PBEsol gives ordered Hg₀.₅Zn₀.₅Te (R3̄m) (at the lattice parameters of PbZnTe₂) a density of states within about 0.2 eV of the Fermi energy of 0.665 states/eV per atom and a mean Fermi velocity ⟨v_F⟩ of 5.638 10⁵ m/s.